First-principles data

At the r2SCAN meta-GGA level, Y3Rh9Sn3P2 [P-62m] shows an ε″ (interband, 0.5 eV) of 50, an ε″ (interband, 0.75 eV) of 31, an ε″ (interband, 1 eV) of 29, an ε″ (interband, 1.25 eV) of 27, an ε″ (interband, 1.5 eV) of 21 and an ε″ (interband, 2 eV) of 18. According to r2SCAN meta-GGA, CsAgO2 [Cmcm] has an E_hull of 0.0 meV per atom, an energy of cohesion of 3.07 eV/atom and a crystallographic density D_x of 4.68 g/cm3. At the r²SCAN+rVV10 shifted to the HSE06 gap level, Rb3NaCe2S6 [C2/m] shows a static index of refraction (electronic only) of 2.23, an electronic part of the relative permittivity (ε_el) of 4.99, an index of refraction at 589 nm of 2.49, a long-wavelength Δn of 0.162, a refractive-index anisotropy at 589 nm of 0.298 and a direct-transition absorption onset at α = 1 × 10⁴ cm⁻¹ of 2.60 eV. According to r2SCAN meta-GGA, Sc5Pd2Bi [I4/mcm] has a density of states at the Fermi energy including spin-orbit interaction of 0.64 per eV per atom.